Simulation summary

| formula | space group | system | method | surface energy σ [J/m²] |
|---|---|---|---|---|
| Sn3C2Ge | #156 | (11-20) facet, 5.7 Å slab | CHGNet 0.3.0 (machine-learned potential) | 0.4 |